Calculated properties

With ωB97X-D3(BJ), we obtain for the gas-phase ligand exchange SiH(N(CH3)2)3 + Al(CH3)3 → Si(CH3)(N(CH3)2)3 + AlH(CH3)2 a Si-H distance (reacting bond in the first reactant) of 1.49 Å, a Si-H Mayer bond order (reacting bond in the first reactant) of 0.97, a Hirshfeld charge on the Si in the first reactant of 0.41 e, a Al-C distance (reacting bond in the second reactant) of 1.96 Å, a Al-C Mayer bond order (reacting bond in the second reactant) of 1.05 and a Hirshfeld charge on the Al in the second reactant of 0.59 e.
With ωB97X-D3(BJ), we obtain for the gas-phase oxidative addition Pt(CH3)2(cod) + SiH4 → PtH(SiH3)(CH3)2(cod) (cod: 1,5-cyclooctadiene) (remark: a species has a lower, rearranged form) a Si-H distance (broken bond, in the product) of 2.59 Å, a Si-H Mayer bond order (broken bond, in the product) of 0.07, a Pt-Si distance (new bond in the product) of 2.29 Å, a Pt-Si Mayer bond order (new bond in the product) of 0.93, a Pt-H distance (new bond in the product) of 1.62 Å and a Pt-H Mayer bond order (new bond in the product) of 0.74.
With B3LYP-D4/C-PCM, we obtain for the second transition state in the aqueous cleavage of the Si-H bond of Si-H at a corner of a ten-atom cage cut from silicon and capped with H, as on a (111) face (a cluster model of silicon) by OH⁻ (3 further explicit waters, etchant at 1 mol/L, associative path; at this point: Si-H breaks and 2 H transfers) a Si-H distance (bond to the leaving group) of 2.046 Å and a magnitude of the imaginary frequency of 1261 cm-1.
Calculations on the second transition state in the aqueous oxidation of the Si-H bond of Si(OH)3-H by peracetic acid (3 further explicit waters, etchant at 1 mol/L, multistep oxidation; at this point: 2 H transfers) with B3LYP-D4/C-PCM yield a Si-H distance (bond to the leaving group) of 1.487 Å and a magnitude of the imaginary frequency of 506 cm-1.
Calculations on the first intermediate in the aqueous cleavage of the Si-H bond of SiF3-H by HF (3 further explicit waters, etchant at 1 mol/L, associative path; at this point: adduct) with B3LYP-D4/C-PCM yield a Si-H distance (bond to the leaving group) of 1.468 Å.
Calculations on Si(SiH$_3$)(SnH$_3$)(OH)–H in an aqueous environment (before any attack on the bond shown by the dash) with B3LYP-D4/C-PCM yield a Si-H distance (bond to the leaving group) of 1.486 Å.
Calculations on the first transition state in the aqueous oxidation of the Si-H bond of Si(OH)F2-H by HO2⁻ (3 further explicit waters, etchant at 1 mol/L, multistep oxidation; at this point: Si-O forms) with B3LYP-D4/C-PCM (remark: the vibrations don't confirm a saddle) yield a Si-H distance (bond to the leaving group) of 1.461 Å, a magnitude of the imaginary frequency of 27 cm-1, a Si-O distance (forming bond) of 3.370 Å and an angle between the forming bond and the bond to the leaving group of 71 degrees.
With PBE0-D3(BJ), we obtain for gaseous SiH3(nBu) a Si-H distance (centre to ligand) of 1.489 Å, a Si-C distance (centre to ligand) of 1.875 Å, an intrinsic atomic orbital charge on the central Si of 0.64 e and a Bader charge on the central Si of 2.71 e.